Compound  Symmetry  Case  Functional  Remark  Result
cubic germanium  Fd-3m  Sn substituting for Ge at the 30° Shockley partial, Burgers vector 1/6⟨112⟩, line along ⟨110⟩, glide plane (111), core structure: glide set, with its core atoms paired along the line, one defect per 16.1 Å of line  r2SCAN  -  distance from Sn to its nearest atom (in the bulk, charge 0) 2.59 Å; Löwdin charge of Sn (in the bulk, charge 0) 0.26 e; relaxation volume (in the bulk, charge 0) 11.0 Å³
hexagonal gallium nitride  P6$_3$mc  substitutional Sn on the Ga site at a mixed-type threading dislocation with b = a + c, Burgers vector 1/3⟨11-23⟩, line along [0001], glide plane (1-100), lowest core structure found, one defect per 10.4 Å of line  r2SCAN  -  distance from Sn to its nearest atom (in the bulk, charge +1) 2.04 Å; Löwdin charge of Sn (in the bulk, charge +1) 1.46 e
cubic tungsten  Im-3m  Sn solute substituting for W at the screw dislocation with Burgers vector 1/2⟨111⟩, Burgers vector 1/2⟨111⟩, line along ⟨111⟩, one defect per 8.2 Å of line  PBEsol  -  distance from Sn to its nearest atom (in the bulk) 2.79 Å; Löwdin charge of Sn (in the bulk) -0.28 e
Sn atom inserted into amorphous Al$_2$O$_3$  -  charge +4, mean over cells' lowest sites  r2SCAN  this method missed its lab check; a learned potential made the glass  distance from Sn to its nearest atom 1.97 Å